{"compound": "wurtzite GaN", "space_group": "P6_3mc", "system": "Rh interstitial (Rh_i), N↑ − N↓ equivalent to 1 μB at q = 0 and 0 μB at q = -1, higher-lying local minimum at q = 0", "method": "DFT (r2SCAN)", "remark": "such values missed their lab check", "relaxation energy in charge state 0, from the equilibrium geometry of charge state -1 [eV]": 0.53, "dimensionless Huang–Rhys coupling constant S for the defect relaxing in charge state 0 from its charge -1 geometry": 11, "effective phonon energy ħΩ in charge state 0, along the 0/-1 configuration coordinate [meV]": 43, "relaxation energy in charge state -1, from the equilibrium geometry of charge state 0 [eV]": 0.51, "dimensionless Huang–Rhys coupling constant S for the defect relaxing in charge state -1 from its charge 0 geometry": 10, "effective phonon energy ħΩ in charge state -1, along the 0/-1 configuration coordinate [meV]": 41}
{"compound": "monoclinic HfO2", "space_group": "P21/c", "system": "Ag on Hf's site, net spin 1 μB at charge -2 and 0 μB at charge -3", "method": "hybrid DFT (HSE06)", "remark": "such values missed their lab check", "relaxation energy in charge state -2, from the equilibrium geometry of charge state -3 [eV]": 1.11, "dimensionless Huang–Rhys coupling constant S for the defect relaxing in charge state -2 from its charge -3 geometry": 46, "effective phonon energy ħΩ in charge state -2, along the -2/-3 configuration coordinate [meV]": 19, "relaxation energy in charge state -3, from the equilibrium geometry of charge state -2 [eV]": 1.27, "dimensionless Huang–Rhys coupling constant S for the defect relaxing in charge state -3 from its charge -2 geometry": 54, "effective phonon energy ħΩ in charge state -3, along the -2/-3 configuration coordinate [meV]": 19}
{"compound": "monoclinic Ga2O3", "system": "C incorporated on the O sublattice (C_O), 3-coordinate O site, mean O–Ga bond length 1.87 Å, spin-only moments 0 μB (charge +2) and 1 μB (charge +1), charge +2 in a higher-lying local minimum", "method": "hybrid DFT (HSE06)", "remark": "one charge is never the lowest (negative U); a lower electronic state was found; such values missed their lab check", "relaxation energy in charge state +2, from the equilibrium geometry of charge state +1 [eV]": 1.41, "dimensionless Huang–Rhys coupling constant S for the defect relaxing in charge state +2 from its charge +1 geometry": 41, "effective phonon energy ħΩ in charge state +2, along the +2/+1 configuration coordinate [meV]": 30, "relaxation energy in charge state +1, from the equilibrium geometry of charge state +2 [eV]": 1.62, "dimensionless Huang–Rhys coupling constant S for the defect relaxing in charge state +1 from its charge +2 geometry": 44, "effective phonon energy ħΩ in charge state +1, along the +2/+1 configuration coordinate [meV]": 33}
{"compound": "monoclinic ZrO2", "space_group": "P21/c", "system": "Al on Zr's site, net spin 2 μB at charge +1 and 1 μB at charge 0", "method": "HISS", "remark": "the same atoms are lower as another defect; such values missed their lab check", "relaxation energy in charge state +1, from the equilibrium geometry of charge state 0 [eV]": 1.29, "dimensionless Huang–Rhys coupling constant S for the defect relaxing in charge state +1 from its charge 0 geometry": 31, "effective phonon energy ħΩ in charge state +1, along the +1/0 configuration coordinate [meV]": 37, "relaxation energy in charge state 0, from the equilibrium geometry of charge state +1 [eV]": 1.39, "dimensionless Huang–Rhys coupling constant S for the defect relaxing in charge state 0 from its charge +1 geometry": 31, "effective phonon energy ħΩ in charge state 0, along the +1/0 configuration coordinate [meV]": 40}
{"compound": "low quartz (SiO2)", "system": "H–Hf complex (H_i–Hf_Si), N↑ − N↓ equivalent to 1 μB at q = 0 and 0 μB at q = -1, higher-lying local minimum at q = 0", "method": "hybrid DFT (HSE06)", "remark": "one charge is never the lowest (negative U); such values missed their lab check", "relaxation energy in charge state 0, from the equilibrium geometry of charge state -1 [eV]": 2.09, "relaxation energy in charge state -1, from the equilibrium geometry of charge state 0 [eV]": 3.17}
{"compound": "ZnGaInO4", "space_group": "P2/m", "system": "Ga interstitial (Ga_i), cation-ordered structure, total magnetic moment 1 μB for q = +2 and 0 μB for q = +1, metastable configuration at q = +1", "method": "HISS", "remark": "one charge is never the lowest (negative U); the same atoms are lower as another defect; such values missed their lab check", "relaxation energy in charge state +2, from the equilibrium geometry of charge state +1 [eV]": 1.14, "dimensionless Huang–Rhys coupling constant S for the defect relaxing in charge state +2 from its charge +1 geometry": 23, "effective phonon energy ħΩ in charge state +2, along the +2/+1 configuration coordinate [meV]": 45, "relaxation energy in charge state +1, from the equilibrium geometry of charge state +2 [eV]": 0.85, "dimensionless Huang–Rhys coupling constant S for the defect relaxing in charge state +1 from its charge +2 geometry": 18, "effective phonon energy ħΩ in charge state +1, along the +2/+1 configuration coordinate [meV]": 42}
{"compound": "4H-SiC", "space_group": "P63mc", "system": "interstitial Si, net spin 1 μB at charge +1 and 0 μB at charge 0", "method": "HISS", "remark": "a lower state was found; one charge is never the lowest (negative U); such values missed their lab check", "relaxation energy in charge state +1, from the equilibrium geometry of charge state 0 [eV]": 0.47, "dimensionless Huang–Rhys coupling constant S for the defect relaxing in charge state +1 from its charge 0 geometry": 6.8, "effective phonon energy ħΩ in charge state +1, along the +1/0 configuration coordinate [meV]": 63, "relaxation energy in charge state 0, from the equilibrium geometry of charge state +1 [eV]": 0.45, "dimensionless Huang–Rhys coupling constant S for the defect relaxing in charge state 0 from its charge +1 geometry": 6.4, "effective phonon energy ħΩ in charge state 0, along the +1/0 configuration coordinate [meV]": 63}
{"compound": "alpha-Al2O3", "space_group": "R-3c", "system": "Pd incorporated on the Al sublattice (Pd_Al), total magnetic moment 2 μB for q = -1 and 1 μB for q = -2", "method": "HISS", "remark": "such values missed their lab check", "relaxation energy in charge state -1, from the equilibrium geometry of charge state -2 [eV]": 1.61, "dimensionless Huang–Rhys coupling constant S for the defect relaxing in charge state -1 from its charge -2 geometry": 35, "effective phonon energy ħΩ in charge state -1, along the -1/-2 configuration coordinate [meV]": 39, "relaxation energy in charge state -2, from the equilibrium geometry of charge state -1 [eV]": 1.60, "dimensionless Huang–Rhys coupling constant S for the defect relaxing in charge state -2 from its charge -1 geometry": 38, "effective phonon energy ħΩ in charge state -2, along the -1/-2 configuration coordinate [meV]": 35}